Computed values

the aqueous cleavage of the Mo-O bond of MoO2(OH)-OMoO2OH (a cluster model of MoO3) by HF2⁻ with NH4⁺, 3 further explicit waters, etchant at 1 mol/L, its parts already together, a path on which the metal first binds the new group | ωB97M-V/SMD//B3LYP-D4 (remark: this method missed its lab check; includes the metal's uptake of water; the metal may hold too few waters; forms with a further bridge, which can be much lower, were left out) | electronic energy of the intermediate (bond intact, new non-water ligand on the metal) relative to separated reactants: -110.8 kJ/mol | ΔE_elec of the product complex vs. separated reactants: -79.1 kJ/mol